{"formula": "Al8NiHf3", "sg": "C2/m, monoclinic", "xc": "r²SCAN", "formation energy [eV per atom]": -0.5}
{"formula": "Pd6SiSb", "sg": "Pmc2_1, orthorhombic", "xc": "r²SCAN", "formation energy [eV per atom]": -0.5}
{"formula": "Rh2LiO4", "sg": "Pmn2_1, orthorhombic", "xc": "r²SCAN", "formation energy [eV per atom]": -1.2}
{"formula": "SnAl4Te4", "sg": "I-4, tetragonal", "xc": "r2SCAN+rVV10", "formation energy [eV per atom]": -0.4}
{"formula": "Sn2Ba5O9", "sg": "C2/m, monoclinic", "xc": "r²SCAN", "formation energy [eV per atom]": -2.6}
{"formula": "Cs4AsO3", "sg": "P-3m1", "xc": "r2SCAN+rVV10", "formation energy [eV per atom]": -1.5}
{"formula": "MnHgCu9RbSb4S13", "sg": "C2, monoclinic", "xc": "HSE06", "formation energy [eV per atom]": -0.4}
{"formula": "ZnHfZrN3", "sg": "Cm", "xc": "r²SCAN", "formation energy [eV per atom]": -1.4}
{"formula": "MoW2Fe2O12", "sg": "Pbcn, orthorhombic", "xc": "r2SCANh", "formation energy [eV per atom]": -2.1}
{"formula": "NiCo3Sn6Te6", "sg": "R-3", "xc": "r²SCAN", "formation energy [eV per atom]": -0.2}
{"formula": "KBa5PoB3O9", "sg": "I4/mcm, tetragonal", "xc": "HSE06", "formation energy [eV per atom]": -2.7}
{"formula": "GdSb12As10PTe36", "sg": "Cm, monoclinic", "xc": "r2SCAN+rVV10", "formation energy [eV per atom]": -0.1}
{"formula": "BiBa3LiTe2", "sg": "Cmce, orthorhombic", "xc": "r2SCAN+rVV10", "formation energy [eV per atom]": -1.6}
{"formula": "Pb3Hf2O10", "sg": "Pbcn", "xc": "r²SCAN", "formation energy [eV per atom]": -2.1}
{"formula": "Au4Ag2Pt3", "sg": "Cm, monoclinic", "xc": "r2SCAN+rVV10", "formation energy [eV per atom]": 0.0}
{"formula": "Hf5NaS8", "sg": "P2/m, monoclinic", "xc": "r²SCAN", "formation energy [eV per atom]": -1.7}
{"formula": "Al3LaC3", "sg": "P6_3/mmc, hexagonal", "xc": "r²SCAN", "formation energy [eV per atom]": -0.3}
{"formula": "Cd5W2V5Ti2", "sg": "P4/mmm, tetragonal", "xc": "r²SCAN", "formation energy [eV per atom]": 0.0}
{"formula": "Cu3NiY2", "sg": "P2_1/m, monoclinic", "xc": "PBEsol", "formation energy [eV per atom]": -0.3}
{"formula": "MnLi31O8Cl16", "sg": "P4mm, tetragonal", "xc": "r²SCAN", "formation energy [eV per atom]": -2.0}
{"formula": "Ti2HfO6", "sg": "C2/m, monoclinic", "xc": "r2SCAN+rVV10", "formation energy [eV per atom]": -3.5}
{"formula": "silver disilicate", "sg": "C2/m, monoclinic", "xc": "r²SCAN", "formation energy [eV per atom]": -1.3}
{"formula": "Ru3TiGe2", "sg": "P-3m1, trigonal", "xc": "r²SCAN", "formation energy [eV per atom]": -0.6}
{"formula": "KTlLa4O4Te3", "sg": "Cmmm", "xc": "r²SCAN", "formation energy [eV per atom]": -2.7}